DFT results

Task: estimate the DFT-PBEsol result for the (001) surface of tolovkite (IrSbS) in P213 (12.1 Å film).
Answer: CBM depth below vacuum 4.6 eV

Task: estimate the PET-MAD-S 1.6 (machine-learned potential) result for Ti$_8$Cd$_3$Cu in C2/m.
Answer: bulk modulus B$_0$ 101 GPa

Task: estimate the HISS+SOC result for the (100) surface of BaSrW2O8 in I-4m2 (11.8 Å film).
Answer: CBM depth below vacuum 2.2 eV

Q: What does PET-OMat-S (machine-learned potential) give for MoCo$_8$ in I4/mmm?
A: The arithmetic mean of the Voigt and Reuss shear moduli is 95.94 GPa, the Young's modulus (Voigt–Reuss–Hill average) is 243.7 GPa, the elastic stiffness constant C$_{11}$ is 338.1 GPa, the elastic stiffness constant C$_{12}$ is 46.79 GPa, the elastic stiffness constant C$_{13}$ is 141.8 GPa and the elastic stiffness constant C$_{33}$ is 252.2 GPa.

Q: What does DFT-HSE06 give for a neutral nickel-on-gallium antisite defect in Sc$_4$NiCu$_2$Ga in R$\bar{3}$m (32-atom cell)?
A: The density of states N(E) averaged over approximately E$_F$ ± 0.4 eV is 0.516 states/eV per atom.

Task: estimate the DFT-HSE06 result for the (11-20) surface of LaCu2InO4 in P-3m1 (3.6 Å film).
Answer: surface formation energy 0.4 J m⁻²

Task: estimate the PBEsol+DMFT result for oxygen replacing nitrogen in LaRh$_2$Si$_2$N in I4/mmm (1 in 5).
Answer: maximum long-time d-shell magnetic moment in the paramagnetic phase 0.032 Bohr magnetons and maximum short-time (τ = 0) d-shell moment 1.159 Bohr magnetons

Task: estimate the DFT-r2SCAN result for Ga substituting for Ge (site 2 of 2) in HfGe3O8 in C2/m (1 in 9).
Answer: unit-cell edge length a 9.036 Å, lattice parameter b 5.961 Å, c 4.545 Å, avg. dopant–NN distance (6 neighbors) 1.976 Å and volumetric strain based on volume per atom 1.028 %

Q: What does PET-OMAD-S (machine-learned potential) give for Ca$_2$Ga$_3$Al in Cm (remark: without LO-TO splitting)?
A: The maximum zone-center phonon frequency (no LO-TO splitting) is 287 cm^-1.

Task: estimate the DFT-HSE06 result for neutral interstitial hafnium in Mg$_3$Hf$_3$Zr in P6$_3$/m (28-atom cell, from the pure elements) (remark: doubtful: it includes the strain energy of another functional's geometry).
Answer: E$_f$ 2.3 eV

Q: What does DFT-HSE06 give for InGa$_2$NAs$_2$ in P1?
A: The density of states N(E) averaged over approximately E$_F$ ± 0.4 eV is 0.035 states/eV per atom.

Task: estimate the optB88-vdW result for Cd5SSeTe3 in Cm.
Answer: calculated E$_{LUMO}$ − E$_{HOMO}$ 0.148 eV

Task: estimate the DFT-r2SCAN result for the (010) surface of FeNb2O6 in C2/m (3.7 Å film).
Answer: magnetic moment per atom 0.4 Bohr magnetons per atom

Task: estimate the DFT-r2SCAN result for the Ti$_3$Mo$_5$(010) surface in C2/m (4.5 Å film).
Answer: workfunction 4.6 eV

Q: What does DFT-r2SCAN give for ScHfN$_2$ in P4/mmm?
A: The calculated E$_g$ is 0.0 eV.

Task: estimate the r2SCAN+SOC result for Mo$_5$B$_2$P in I4/mcm.
Answer: density of states N(E) averaged over approximately E$_F$ ± 0.4 eV 0.620 states/eV per atom

Q: What does SOGGA11 give for W substituting for Ti in NiAs-type TiSe in P63/mmc (1 in 18)?
A: The density of states N(E) averaged over approximately E$_F$ ± 0.4 eV is 0.735 states/eV per atom.

Q: What does DFT-r2SCAN give for a neutral Ta-on-W antisite in Ta2V3W in R-3m (24-atom cell)?
A: The density of states N(E) averaged over approximately E$_F$ ± 0.4 eV is 0.861 states/eV per atom.

Task: estimate the DFT-HSE06 result for a neutral Au vacancy in SrAuSi in P3m1 (54-atom cell).
Answer: density of states N(E) averaged over approximately E$_F$ ± 0.4 eV 0.458 states/eV per atom

Task: estimate the DFT-r2SCAN result for the HfTiMnRh(110) surface in P4mm (8.7 Å film) (remark: doubtful).
Answer: calculated E$_g$ 0.0 eV

Task: estimate the DFT-HSE06 result for indium replacing mercury in CsLiHgSe$_2$ in Cmme (1 in 6).
Answer: calculated width of the largest electronic gap close to E$_F$ 1.874 eV and calculated E$_{LUMO}$ − E$_{HOMO}$ 0.000 eV

Q: What does PBEsol+SOC give for the RhCo$_3$(0001) surface in P6$_3$/mmc (4.1 Å film)?
A: The surface formation energy is 2.3 J m⁻².

Q: What does HISS+SOC give for the Na$_2$HOBr(010) surface in P2$_1$/m (5.6 Å film)?
A: The calculated E$_g$ is 5.1 eV.

Task: estimate the DFT-r2SCAN result for Nb$_3$TiC$_2$Ge$_2$ in P3m1.
Answer: density of states N(E) averaged over approximately E$_F$ ± 0.4 eV 0.448 states/eV per atom

Task: estimate the SOGGA result for the MgY$_8$S$_4$(101) surface in I4/m (3.7 Å film).
Answer: density of states N(E) averaged over approximately E$_F$ ± 0.2 eV 1.486 states/eV per atom

Task: estimate the DFT-HSE06 result for a (101) film of La3Ta2N6 (about 12 Å thick, with V for the outermost Ta).
Answer: workfunction 2.7 eV

Q: What does DFT-r2SCAN give for a neutral cobalt-on-gallium antisite defect (13-fold site) in Ir$_2$CoGa$_4$ in R$\bar{3}$m (28-atom cell)?
A: The mean outward relaxation of the nearest neighbours around the defect is -0.014 Å and the largest atomic shift in the host crystal is 0.035 Å.

Q: What does vdW-DF-cx give for a neutral missing barium atom (3-fold site) in Ba$_2$SrAg in R3m (28-atom cell)?
A: The density of states N(E) averaged over approximately E$_F$ ± 0.4 eV is 0.892 states/eV per atom.

Task: estimate the DFT-PBEsol result for the (100) surface of V3W2Mo3 in Immm (6.1 Å film).
Answer: workfunction 4.2 eV

Q: What does DFT-r2SCAN give for the (111) surface of Rb2PdF6 in Fm-3m (14.8 Å film)?
A: The VBM depth below vacuum is 7.4 eV.

Task: estimate the DFT-HSE06 result for a neutral tellurium-on-palladium antisite defect (site 4 of 4) in Pd$_9$Ni$_2$Te in P4/mmm (24-atom cell) (remark: doubtful).
Answer: total spin moment m$_s$ of the cell 7.191 Bohr magnetons

Q: What does DFT-r2SCAN give for the Sc$_4$RhPd$_2$Ag(10$\bar{1}$0) surface in R$\bar{3}$m (6.7 Å film)?
A: The mean nearest-neighbor separation is 2.677 Å, the height difference between the highest and lowest nuclei in the film is 5.503 Å and the shortest interatomic distance is 2.575 Å.